compound & symmetry & case & method & result \\
\hline
Mg-Cu-Zn compound MgCu₆Zn & P4/mmm & - & PET-OMAD-S (machine-learned potential) & cell volume per atom 12 Å^3/atom \\
hafnium zirconium titanium nitride HfZrTiN₃ & Imm2 & -3% biaxial strain in the (001) plane & PBE & density of states within about 0.2 eV of the Fermi energy 0.374 states/eV per atom; strain energy Es 34.50 meV atom⁻¹; mean in-plane normal stress in the tension-positive convention -17.02 GPa \\